ZrAg4 (Pnma, no. 62) by r2SCAN => first-neighbor distance r(Ag–Ag) 2.84 Å, shortest Zr–Ag distance 2.89 Å
Ba4AsPBr2 (P2/m, no. 10) by r²SCAN with spin–orbit coupling => spin splitting ΔEVB 0.00 meV, VB spin-splitting coefficient α 0.00 eV Å, CB spin splitting 0.00 meV, spin-splitting strength α in the conduction band 0.00 eV Å
NaBaAuSnS4 (I-4, no. 82) by r²SCAN+rVV10 => Ba quadrupolar coupling magnitude 15.3 MHz, position of the highest-frequency peak in the barium NQR spectrum 7.65 MHz, electric field gradient (EFG) Vzz at tin nuclei 2.00 ×10²¹ V/m², Sn-site field-gradient asymmetry parameter 0.00, electric field gradient (EFG) Vzz at sulfur nuclei 12.0 ×10²¹ V/m², S-site field-gradient asymmetry parameter 0.54
FeV2(PO4)3 (P-1, no. 2) by r²SCAN+U => magnetic moment 0.4 μB/atom